First-principles data

* orthorhombic Ba2F6Sr [Immm]: DFT (r2SCAN) rms vibrational amplitude of F in the a direction at 298 K 0.111 Å, F rms displacement from equilibrium along b, ⟨u_b²⟩^(1/2), at 298 K 0.110 Å, rms thermal displacement of F atoms parallel to c at 298 K 0.110 Å
* Sr2MgRhO6 [I4/m]: DFT (r2SCAN) rms thermal displacement of O atoms parallel to c at 298 K 0.099 Å, root mean square atomic displacement (O, ⊥ c, 298 K) 0.097 Å
* monoclinic O6P2Rb2Sr [C2/m]: DFT (r2SCAN) rms vibrational amplitude of P in the a direction at 298 K 0.083 Å, P rms displacement from equilibrium along b, ⟨u_b²⟩^(1/2), at 298 K 0.084 Å, rms thermal displacement of P atoms parallel to c at 298 K 0.080 Å, rms vibrational amplitude of O in the a direction at 298 K 0.118 Å, O rms displacement from equilibrium along b, ⟨u_b²⟩^(1/2), at 298 K 0.119 Å, rms thermal displacement of O atoms parallel to c at 298 K 0.128 Å
* orthorhombic AgBaLaS3 [Pnma]: r²SCAN+rVV10 rms vibrational amplitude of La in the a direction at 298 K 0.083 Å, La rms displacement from equilibrium along b, ⟨u_b²⟩^(1/2), at 298 K 0.078 Å, rms thermal displacement of La atoms parallel to c at 298 K 0.103 Å, rms vibrational amplitude of S in the a direction at 298 K 0.103 Å, S rms displacement from equilibrium along b, ⟨u_b²⟩^(1/2), at 298 K 0.094 Å, rms thermal displacement of S atoms parallel to c at 298 K 0.100 Å
* tetragonal Fe4P2Zr [P42/mnm]: DFT (r2SCAN) rms thermal displacement of Zr atoms parallel to c at 298 K 0.079 Å, root mean square atomic displacement (Zr, ⊥ c, 298 K) 0.079 Å, rms thermal displacement of Fe atoms parallel to c at 298 K 0.091 Å, root mean square atomic displacement (Fe, ⊥ c, 298 K) 0.082 Å, rms thermal displacement of P atoms parallel to c at 298 K 0.075 Å, root mean square atomic displacement (P, ⊥ c, 298 K) 0.091 Å
* rhombohedral InSbSe2 [R-3m]: r²SCAN+rVV10 rms thermal displacement of In atoms parallel to c at 298 K 0.134 Å, root mean square atomic displacement (In, ⊥ c, 298 K) 0.128 Å, rms thermal displacement of Sb atoms parallel to c at 298 K 0.137 Å, root mean square atomic displacement (Sb, ⊥ c, 298 K) 0.134 Å, rms thermal displacement of Se atoms parallel to c at 298 K 0.114 Å, root mean square atomic displacement (Se, ⊥ c, 298 K) 0.107 Å
* monoclinic CaO6Ti2Zn [C2/c]: DFT (r2SCAN) rms vibrational amplitude of Ti in the a direction at 298 K 0.077 Å, Ti rms displacement from equilibrium along b, ⟨u_b²⟩^(1/2), at 298 K 0.079 Å, rms thermal displacement of Ti atoms parallel to c at 298 K 0.069 Å, rms vibrational amplitude of O in the a direction at 298 K 0.097 Å, O rms displacement from equilibrium along b, ⟨u_b²⟩^(1/2), at 298 K 0.103 Å, rms thermal displacement of O atoms parallel to c at 298 K 0.092 Å
* rhombohedral BiSe3Si [R-3]: r²SCAN+rVV10 rms thermal displacement of Bi atoms parallel to c at 298 K 0.164 Å, root mean square atomic displacement (Bi, ⊥ c, 298 K) 0.110 Å, rms thermal displacement of Si atoms parallel to c at 298 K 0.126 Å, root mean square atomic displacement (Si, ⊥ c, 298 K) 0.105 Å, rms thermal displacement of Se atoms parallel to c at 298 K 0.135 Å, root mean square atomic displacement (Se, ⊥ c, 298 K) 0.117 Å